First-principles data

* Zn in place of Si near the interface of amorphous SiO2 atop amorphous InGaZnO4 in model 2, d = 1.9 Å from interface 2 into a-SiO2, local coordination 4 × O: HISS (remark: one site in one model; a metastable level in HSE06; includes a wider rearrangement of the stack; not converged with the cell's size; the same calculation in HSE06 missed its lab check) thermodynamic charge-state transition energy (-1/-2) measured from the valence band top of amorphous InGaZnO4 1.89 eV